Computed values

- OH adsorbate on Rh(111): rev-vdW-DF2 shortest bond from adsorbate O to surface Rh 2.14 Å, O-H bond length within the adsorbate 0.97 Å